Simulation summary

antifluorite dicalcium germanide by DFT-r2SCAN => Ca–Ge nearest-neighbor distance 3.11 Å